Relaxed structures from a DFT study of Cu on Al's site at the Sb core of the 30° Shockley partial in AlSb (F-43m)

They can include metastable forms and reference structures, such as a clean host or a free molecule. Learned potentials proposed many of the starting structures, and made any amorphous part.

The defect in the dipole's cell (Al287CuSb288, charge -3, net moment 1 μB), relaxed in r2SCAN:
576
Lattice="23.3494 -21.4254 1.0394 22.1577 21.4254 -0.9375 0 0 17.4789" pbc="T T T"
Sb 13.608 10.242 -0.401
Al 16.148 11.126 -0.263
Al 31.297 11.157 -0.326
Sb 18.727 6.681 -0.214
Sb 26.311 6.673 -0.178
Al 21.254 7.563 -0.178
Al 28.825 7.564 -0.237
Sb 21.23 10.237 -0.19
Sb 28.793 10.233 -0.239
Al 23.754 11.129 -0.183
Sb 16.181 13.81 -0.234
Al 18.721 14.697 -0.154
Al 26.28 14.704 -0.173
Al 18.788 4.005 -0.144
Al 26.383 4.002 -0.119
Sb 23.76 13.8 -0.143
Sb 18.789 17.373 -0.061
Sb 26.312 17.367 -0.09
Al 16.565 0.447 0.028
Al 24.005 0.436 0.036
Al 21.331 18.282 -0.031
Sb 14.12 -0.491 0.089
Al 14.126 -3.167 0.281
Al 29.267 -3.117 0.252
Sb 31.91 -7.56 0.421
Sb 34.463 -3.907 0.415
Al 11.687 -6.849 0.495
Al 34.442 -6.614 0.523
Sb 11.7 -4.229 0.509
Sb 9.138 -7.621 0.651
Al 6.649 -3.085 0.778
Al 37.025 -3.065 0.911
Al 4.31 0.443 1.045
Sb 6.756 -0.441 1.061
Sb 44.88 -0.463 1.178
Al 42.392 0.446 1.238
Sb 4.642 3.116 1.339
Sb 37.191 -0.404 1.368
Al 7.238 3.952 1.499
Sb 7.242 6.66 1.508
Al 37.581 4.08 1.619
Sb 37.623 6.741 1.659
Al 9.784 7.537 1.705
Sb 12.426 3.048 1.835
Sb 35.071 3.261 1.811
Al 32.587 7.628 1.806
Sb 32.569 10.284 1.833
Al 12.34 11.169 1.759
Al 14.937 3.987 1.946
Sb 14.906 6.674 1.865
Sb 30.094 6.683 1.94
Sb 17.429 10.244 1.934
Al 30.157 4.008 2.004
Sb 22.527 6.675 2.016
Al 17.437 7.563 1.956
Al 25.047 7.565 2.007
Sb 25.017 10.236 1.997
Al 19.961 11.13 1.992
Al 27.536 11.133 1.954
Sb 19.981 13.807 2.032
Sb 27.534 13.798 1.991
Sb 10.334 -0.583 2.05
Sb 32.739 -0.45 2.119
Sb 20.075 3.115 2.063
Sb 27.652 3.11 2.069
Al 22.593 4.001 2.078
Al 22.511 14.704 2.052
Sb 22.568 17.377 2.144
Al 25.098 18.295 2.122
Sb 25.302 -0.457 2.22
Al 12.768 0.384 2.195
Al 20.244 0.444 2.231
Al 27.811 0.438 2.181
Sb 17.749 -0.451 2.267
Sb 20.402 -18.298 2.399
Al 22.93 -17.399 2.368
Sb 22.998 -14.719 2.446
Al 22.991 -6.69 2.449
Sb 22.928 -4.016 2.374
Al 17.871 -3.124 2.393
Al 25.448 -3.128 2.38
Al 17.977 -13.805 2.507
Al 25.533 -13.835 2.464
Sb 25.55 -11.152 2.487
Sb 17.98 -11.135 2.533
Al 28.084 -10.264 2.536
Al 20.498 -10.25 2.485
Sb 20.472 -7.577 2.465
Sb 28.072 -7.583 2.502
Al 15.421 -6.702 2.539
Sb 15.376 -4.032 2.481
Sb 30.563 -4.01 2.48
Al 33.089 -3.075 2.532
Al 30.605 -6.689 2.582
Al 10.4 -3.193 2.6
Al 35.054 0.722 2.618
Sb 33.164 -11.183 2.688
Al 12.941 -10.287 2.67
Sb 12.927 -7.634 2.698
Sb 35.715 -7.555 2.739
Al 7.883 -6.702 2.847
Sb 7.888 -4.056 2.915
Al 38.264 -6.701 2.98
Cu 8.188 0.453 3.008
Sb 38.324 -4.021 3.071
Al 40.889 -3.144 3.173
Sb 3.085 -0.453 3.242
Al 0.603 0.448 3.302
Sb 41.144 -0.474 3.405
Al 38.652 0.399 3.508
Sb 8.518 2.949 3.617
Sb 38.803 3.101 3.753
Al 11.007 3.906 3.929
Sb 11.082 6.62 3.909
Al 36.369 7.618 3.863
Al 33.868 4.185 4.006
Sb 33.829 6.823 3.997
Al 13.602 7.556 4.024
Sb 13.615 10.255 3.969
Al 31.311 11.161 4.038
Al 28.833 7.578 4.129
Sb 28.8 10.247 4.128
Al 16.151 11.14 4.107
Sb 16.176 13.825 4.14
Sb 16.252 3.112 4.169
Sb 31.425 3.111 4.176
Al 18.778 3.998 4.229
Al 26.382 4.003 4.248
Sb 18.723 6.676 4.156
Sb 26.319 6.676 4.189
Al 21.25 7.562 4.193
Sb 21.232 10.238 4.178
Al 23.757 11.134 4.185
Sb 23.773 13.807 4.224
Al 18.718 14.703 4.22
Al 26.296 14.717 4.191
Al 31.519 0.415 4.329
Sb 23.872 3.111 4.273
Sb 18.778 17.379 4.321
Sb 26.359 17.385 4.272
Al 21.32 18.283 4.343
Sb 21.531 -0.452 4.415
Sb 29.019 -0.458 4.411
Al 16.421 0.443 4.415
Al 24.033 0.439 4.395
Sb 24.177 -18.296 4.543
Al 21.653 -3.124 4.548
Sb 13.923 -0.469 4.48
Al 19.15 -17.402 4.601
Al 26.733 -17.415 4.564
Sb 26.793 -14.726 4.647
Al 21.74 -13.828 4.639
Sb 24.26 -7.583 4.644
Sb 19.145 -4.016 4.58
Sb 26.729 -4.022 4.589
Al 29.254 -3.121 4.63
Sb 19.218 -14.721 4.676
Al 29.339 -13.839 4.717
Sb 21.754 -11.148 4.668
Sb 29.361 -11.148 4.733
Al 24.281 -10.261 4.667
Al 16.72 -10.248 4.728
Sb 16.695 -7.581 4.715
Al 19.205 -6.688 4.65
Al 26.788 -6.698 4.673
Al 14.086 -3.135 4.652
Sb 14.214 -11.154 4.83
Al 31.901 -10.258 4.849
Sb 31.916 -7.558 4.79
Sb 34.481 -3.906 4.78
Al 11.635 -6.685 4.861
Al 34.45 -6.613 4.889
Sb 11.589 -4.012 4.851
Sb 9.134 -7.604 5.011
Al 6.714 -3.058 5.148
Sb 7.006 -0.405 5.139
Al 35.112 0.721 5.234
Al 37.066 -3.099 5.26
Al 4.505 0.419 5.382
Sb 44.825 -0.46 5.568
Al 42.331 0.446 5.643
Sb 37.424 -0.472 5.718
Sb 4.668 3.113 5.69
Al 7.25 3.986 5.716
Sb 7.252 6.68 5.868
Al 37.607 4.083 5.957
Sb 37.632 6.744 6.025
Sb 35.115 3.238 6.134
Al 9.797 7.538 6.058
Al 12.342 11.172 6.128
Sb 12.397 3.059 6.18
Sb 14.9 6.665 6.235
Al 32.581 7.642 6.209
Sb 32.566 10.296 6.216
Al 14.925 3.974 6.321
Al 30.146 4.015 6.342
Sb 30.089 6.69 6.309
Al 17.432 7.558 6.326
Sb 17.428 10.24 6.301
Al 27.535 11.129 6.325
Sb 20.076 3.115 6.431
Sb 27.643 3.112 6.439
Al 22.594 4 6.448
Sb 22.528 6.674 6.384
Al 25.048 7.563 6.373
Sb 25.017 10.235 6.366
Al 19.962 11.127 6.361
Sb 19.987 13.804 6.398
Sb 27.528 13.794 6.363
Al 22.517 14.704 6.416
Sb 32.958 -0.39 6.472
Sb 22.58 17.378 6.504
Al 25.111 18.296 6.47
Sb 17.747 -0.451 6.592
Sb 25.269 -0.46 6.609
Al 20.243 0.444 6.576
Al 27.767 0.438 6.581
Al 22.922 -17.4 6.735
Sb 22.922 -4.017 6.749
Al 12.623 0.415 6.657
Sb 20.389 -18.298 6.772
Sb 22.996 -14.719 6.816
Al 25.53 -13.829 6.827
Sb 20.468 -7.575 6.839
Al 22.988 -6.691 6.822
Sb 15.365 -4.028 6.831
Sb 30.588 -3.988 6.844
Al 17.862 -3.122 6.751
Al 25.441 -3.131 6.754
Al 17.983 -13.801 6.874
Sb 17.98 -11.132 6.906
Sb 25.553 -11.146 6.855
Al 28.088 -10.258 6.906
Al 20.498 -10.248 6.857
Sb 28.082 -7.574 6.871
Al 15.418 -6.696 6.899
Al 30.618 -6.673 6.949
Al 33.12 -3.041 6.889
Al 12.935 -10.271 7.014
Sb 12.917 -7.614 7.008
Sb 33.169 -11.183 7.058
Sb 35.712 -7.552 7.113
Al 10.385 -3.213 7.131
Al 7.88 -6.724 7.221
Sb 7.877 -4.074 7.3
Al 38.259 -6.696 7.362
Sb 38.306 -4.013 7.469
Sb 3.131 -0.448 7.534
Al 8 0.427 7.487
Al 40.869 -3.134 7.554
Sb 10.404 -0.627 7.611
Al 0.642 0.451 7.627
Sb 41.054 -0.456 7.823
Al 38.552 0.474 7.964
Sb 8.459 3.077 7.959
Sb 38.787 3.149 8.136
Al 36.365 7.621 8.227
Al 11.043 3.882 8.308
Al 33.867 4.063 8.348
Sb 11.063 6.601 8.281
Sb 13.609 10.243 8.337
Sb 33.854 6.733 8.354
Al 13.593 7.541 8.393
Al 31.298 11.162 8.411
Sb 16.263 3.106 8.537
Sb 31.39 3.138 8.534
Sb 18.726 6.68 8.525
Al 28.825 7.566 8.502
Sb 21.232 10.24 8.549
Sb 28.794 10.235 8.499
Al 16.149 11.127 8.475
Sb 16.183 13.811 8.505
Al 31.604 0.475 8.615
Sb 23.868 3.108 8.646
Al 18.781 4.004 8.596
Al 26.381 4.002 8.62
Sb 26.31 6.674 8.561
Al 21.253 7.564 8.562
Al 23.757 11.132 8.555
Sb 23.766 13.806 8.595
Al 18.723 14.698 8.584
Al 26.288 14.709 8.562
Sb 26.325 17.38 8.645
Sb 29.097 -0.449 8.744
Sb 18.793 17.374 8.678
Al 21.337 18.282 8.704
Sb 14.037 -0.467 8.818
Sb 21.488 -0.452 8.793
Al 16.507 0.437 8.778
Al 23.995 0.435 8.776
Sb 24.187 -18.293 8.903
Al 26.739 -17.406 8.903
Sb 19.126 -4.012 8.95
Al 21.638 -3.124 8.919
Al 19.151 -17.396 8.977
Sb 19.218 -14.717 9.046
Sb 26.794 -14.721 9.008
Al 21.741 -13.826 9.008
Sb 21.758 -11.147 9.036
Al 24.284 -10.259 9.036
Sb 24.267 -7.581 9.011
Al 19.191 -6.685 9.02
Al 26.794 -6.693 9.04
Sb 26.74 -4.015 8.954
Al 14.102 -3.141 9.02
Al 29.268 -3.117 8.992
Al 29.339 -13.841 9.079
Sb 29.361 -11.15 9.103
Al 16.709 -10.248 9.098
Sb 16.678 -7.578 9.085
Sb 14.193 -11.137 9.194
Al 31.901 -10.26 9.217
Sb 31.911 -7.561 9.162
Al 11.681 -6.806 9.239
Sb 11.667 -4.18 9.242
Sb 34.463 -3.908 9.155
Al 34.443 -6.614 9.263
Sb 9.139 -7.614 9.383
Al 6.682 -3.115 9.517
Al 37.025 -3.065 9.65
Sb 6.765 -0.433 9.71
Al 4.298 0.457 9.784
Sb 44.892 -0.462 9.91
Al 42.399 0.445 9.975
Sb 37.189 -0.404 10.106
Sb 4.617 3.128 10.067
Al 7.198 3.981 10.139
Sb 7.241 6.674 10.242
Al 37.581 4.08 10.356
Sb 37.623 6.741 10.394
Al 9.792 7.529 10.434
Sb 35.071 3.261 10.549
Al 32.588 7.628 10.544
Al 12.34 11.165 10.498
Sb 12.421 3.052 10.562
Sb 14.902 6.67 10.604
Sb 32.57 10.285 10.57
Al 14.941 3.983 10.686
Al 30.157 4.009 10.743
Sb 30.095 6.684 10.678
Al 17.435 7.56 10.696
Al 25.044 7.562 10.746
Sb 17.427 10.241 10.673
Sb 25.015 10.233 10.737
Al 19.96 11.129 10.731
Al 27.534 11.126 10.693
Sb 27.527 13.792 10.731
Sb 20.07 3.113 10.803
Sb 27.652 3.11 10.808
Al 22.589 3.998 10.818
Sb 22.524 6.672 10.755
Sb 19.981 13.806 10.772
Al 22.512 14.703 10.79
Sb 10.358 -0.653 10.905
Sb 32.739 -0.451 10.858
Al 27.811 0.438 10.918
Sb 22.567 17.377 10.883
Al 25.099 18.287 10.857
Sb 17.718 -0.45 11.013
Sb 25.302 -0.458 10.955
Al 12.742 0.407 10.988
Al 20.221 0.442 10.972
Sb 20.405 -18.299 11.137
Al 22.932 -17.399 11.1
Sb 22.927 -4.016 11.11
Al 17.859 -3.122 11.134
Al 25.447 -3.129 11.118
Sb 22.998 -14.719 11.184
Al 17.978 -13.805 11.244
Al 25.532 -13.834 11.195
Sb 25.55 -11.152 11.225
Al 20.497 -10.25 11.222
Sb 20.471 -7.577 11.2
Sb 28.072 -7.583 11.242
Al 22.991 -6.69 11.187
Sb 15.359 -4.021 11.216
Sb 30.563 -4.01 11.219
Sb 17.98 -11.135 11.269
Al 28.083 -10.264 11.276
Al 15.414 -6.692 11.28
Al 30.605 -6.69 11.321
Al 33.089 -3.075 11.271
Sb 33.165 -11.189 11.428
Al 12.937 -10.275 11.408
Sb 12.918 -7.618 11.438
Al 10.395 -3.227 11.407
Al 35.053 0.722 11.356
Sb 35.714 -7.558 11.479
Al 7.881 -6.736 11.588
Al 38.263 -6.703 11.719
Sb 7.888 -4.084 11.662
Sb 38.323 -4.022 11.81
Al 40.888 -3.145 11.91
Al 8.163 0.429 11.877
Sb 3.085 -0.457 11.977
Al 0.596 0.45 12.04
Sb 41.143 -0.474 12.138
Al 38.65 0.399 12.243
Sb 8.481 3.081 12.34
Sb 38.803 3.101 12.49
Al 36.37 7.615 12.598
Al 11.062 3.888 12.684
Al 33.869 4.184 12.745
Sb 11.068 6.603 12.656
Sb 33.829 6.822 12.736
Sb 13.608 10.242 12.709
Al 13.598 7.54 12.766
Al 16.146 11.131 12.847
Al 31.312 11.148 12.778
Sb 16.248 3.103 12.912
Sb 31.425 3.111 12.915
Sb 18.719 6.672 12.896
Sb 26.319 6.674 12.928
Al 21.247 7.559 12.933
Al 28.832 7.575 12.868
Sb 21.229 10.235 12.918
Sb 28.799 10.243 12.868
Al 23.755 11.13 12.926
Sb 16.172 13.818 12.879
Al 26.293 14.704 12.935
Sb 23.872 3.109 13.011
Al 18.776 3.994 12.97
Al 26.382 4.001 12.986
Sb 23.768 13.804 12.965
Al 18.714 14.698 12.959
Sb 26.338 17.377 13.019
Sb 21.535 -0.454 13.144
Sb 29.019 -0.458 13.148
Al 24.035 0.438 13.129
Al 31.519 0.415 13.067
Sb 18.772 17.375 13.059
Al 21.313 18.281 13.081
Al 16.404 0.434 13.18
Sb 24.171 -18.294 13.283
Al 19.151 -17.402 13.339
Al 26.72 -17.403 13.301
Sb 19.146 -4.019 13.314
Sb 26.729 -4.022 13.326
Al 21.653 -3.126 13.285
Sb 13.889 -0.47 13.276
Sb 19.218 -14.721 13.413
Sb 26.787 -14.719 13.387
Al 21.74 -13.828 13.376
Sb 21.754 -11.149 13.405
Al 24.28 -10.262 13.406
Sb 16.696 -7.584 13.447
Sb 24.26 -7.584 13.381
Al 19.206 -6.69 13.387
Al 26.787 -6.698 13.411
Al 14.086 -3.138 13.404
Al 29.254 -3.121 13.368
Al 29.333 -13.842 13.459
Sb 29.36 -11.151 13.473
Al 16.721 -10.251 13.464
Sb 31.915 -7.562 13.53
Sb 34.481 -3.908 13.52
Sb 14.215 -11.158 13.561
Al 31.902 -10.262 13.589
Al 11.639 -6.702 13.624
Al 34.449 -6.616 13.629
Sb 11.594 -4.028 13.643
Sb 9.136 -7.618 13.755
Al 6.71 -3.15 13.894
Al 37.065 -3.099 13.999
Al 35.112 0.721 13.972
Sb 6.908 -0.475 14.057
Al 4.408 0.441 14.154
Sb 44.813 -0.462 14.301
Al 42.321 0.447 14.377
Sb 4.637 3.12 14.44
Sb 37.424 -0.472 14.455
Al 7.207 3.984 14.533
Sb 7.244 6.676 14.612
Al 37.607 4.082 14.694
Sb 37.632 6.742 14.762
Al 9.794 7.531 14.81
Sb 35.115 3.237 14.873
Al 32.581 7.636 14.949
Al 12.339 11.167 14.869
Sb 12.386 3.033 14.956
Sb 14.891 6.653 14.98
Sb 30.088 6.687 15.048
Sb 17.423 10.233 15.041
Sb 32.567 10.29 14.957
Al 14.925 3.961 15.065
Al 30.147 4.013 15.081
Sb 22.528 6.673 15.123
Al 17.426 7.55 15.066
Al 25.048 7.561 15.112
Sb 25.014 10.231 15.106
Al 19.957 11.122 15.1
Al 27.533 11.122 15.065
Sb 19.98 13.799 15.137
Sb 27.523 13.787 15.108
Sb 32.957 -0.39 15.211
Sb 20.08 3.114 15.17
Sb 27.643 3.111 15.178
Al 22.597 4 15.186
Al 22.51 14.698 15.158
Sb 22.565 17.372 15.244
Al 25.094 18.287 15.224
Sb 17.777 -0.459 15.323
Sb 25.272 -0.461 15.344
Al 20.265 0.443 15.309
Al 27.769 0.438 15.319
Sb 20.387 -18.298 15.512
Al 22.92 -17.398 15.481
Sb 22.924 -4.018 15.485
Al 17.875 -3.13 15.491
Al 25.442 -3.131 15.491
Al 12.629 0.396 15.509
Sb 22.992 -14.718 15.556
Al 17.983 -13.803 15.612
Al 25.527 -13.828 15.573
Sb 17.981 -11.134 15.642
Sb 25.551 -11.146 15.595
Al 28.087 -10.258 15.647
Al 20.498 -10.25 15.595
Sb 20.47 -7.577 15.576
Sb 28.081 -7.574 15.61
Al 15.428 -6.709 15.637
Al 22.989 -6.692 15.56
Sb 15.38 -4.042 15.568
Sb 30.588 -3.988 15.583
Al 33.12 -3.041 15.628
Al 30.617 -6.674 15.687
Sb 33.165 -11.189 15.798
Al 12.942 -10.295 15.752
Sb 12.933 -7.644 15.75
Sb 35.709 -7.556 15.852
Al 10.377 -3.257 15.929
Al 7.879 -6.748 15.964
Al 38.256 -6.699 16.101
Sb 7.866 -4.101 16.067
Sb 38.304 -4.016 16.208
Al 40.867 -3.135 16.294
Sb 3.087 -0.458 16.299
Al 7.96 0.435 16.371
Al 0.61 0.453 16.368
Sb 10.364 -0.66 16.57
Sb 41.052 -0.457 16.561
Al 38.55 0.475 16.703
Sb 8.451 3.079 16.739
Sb 38.786 3.149 16.876
Sb 11.059 6.605 17.032
Al 36.368 7.612 16.967
Al 11.041 3.889 17.081
Al 33.867 4.061 17.088
Sb 33.854 6.73 17.095
Al 13.591 7.541 17.138
Sb 16.27 3.108 17.28
Sb 31.39 3.137 17.274
Al 31.603 0.474 17.355
Sb 23.871 3.108 17.385
Sb 21.502 -0.454 17.529
Sb 29.096 -0.449 17.484
Sb 24.181 -18.293 17.648
Al 19.149 -17.395 17.718
Al 26.735 -17.408 17.683
Sb 19.136 -4.017 17.689
Sb 26.739 -4.015 17.694
Al 21.645 -3.125 17.658
Sb 19.216 -14.716 17.787
Sb 26.791 -14.722 17.752
Al 21.74 -13.826 17.751
Al 29.338 -13.846 17.838
Sb 29.36 -11.153 17.842
Sb 21.757 -11.147 17.776
Al 16.712 -10.255 17.837
Al 24.284 -10.259 17.778
Sb 16.686 -7.585 17.825
Sb 24.266 -7.58 17.751
Al 19.197 -6.69 17.76
Al 26.794 -6.692 17.779
Sb 14.198 -11.149 17.936
Al 31.899 -10.26 17.958
